AlScN2 (#8); vdW-DF-cx; mean electron mass: 0.35 electron masses
NaCl-type LiH(110), 14.2 Å thin film; hybrid DFT (HSE06); computed band gap: 4.07 eV